DFT results

[Boltzmann equation in r2SCAN] rhombohedral LiNb(BO3)2 (space group R-3, No. 148), temperature: 300, grain: 20: r2SCAN Boltzmann-equation mean phonon linewidth relative to frequency at 300 K = 14.9 %
[Boltzmann equation in r2SCAN] β-K2SO4-type Cs2SeO4, temperature: 300: r2SCAN Boltzmann-equation mean phonon linewidth relative to frequency at 300 K = 23.9 %
[Boltzmann equation in r2SCAN] Cs2NaTaO4 (space group P21/m), temperature: 300: r2SCAN Boltzmann-equation mean phonon linewidth relative to frequency at 300 K = 13.2 %
[Boltzmann equation in r2SCAN] tetragonal RbB3O5 (space group P41, No. 76), temperature: 300: r2SCAN Boltzmann-equation mean phonon linewidth relative to frequency at 300 K = 13.4 %
[Boltzmann equation in r2SCAN] trigonal NaAlSi2S6 (space group P32, No. 145), temperature: 300: r2SCAN Boltzmann-equation mean phonon linewidth relative to frequency at 300 K = 23.8 %
[Boltzmann equation in r2SCAN] hexagonal Cs2HfCl6 (space group P63mc, No. 186): r2SCAN Boltzmann-equation mean phonon linewidth relative to frequency at 300 K = 8.2 %
[Boltzmann equation in r2SCAN] K4MgCr3O12 (space group P-3), temperature: 300: r2SCAN Boltzmann-equation mean phonon linewidth relative to frequency at 300 K = 23.9 %
[Boltzmann equation in r2SCAN] monoclinic Na2LiAlCl6 (space group P21/c, No. 14), temperature: 300: r2SCAN Boltzmann-equation mean phonon linewidth relative to frequency at 300 K = 11.7 %